Within r²SCAN, B hopping along the coincidence-site interface of Rh(111) with Si-terminated cubic 3C-SiC(111) (4:3 lattice match, 30° rotation, strains of 0.7% and 0.7% in SiC) (remark: this method missed its lab check; an idealized interface) is found to have a ΔE_sub of B relative to the most stable B state there of 1.08 eV and an E(B_i) − E(most stable B state there) of 0.00 eV.

B diffusion along the Σ7 (321)[-111] symmetric tilt grain boundary in bcc W was studied in RPBE (remark: the same calculation in r2SCAN missed its lab check), where its ΔE_sub of B relative to the most stable B state there equals 1.80 eV and its E(B_i) − E(most stable B state there) equals 0.00 eV.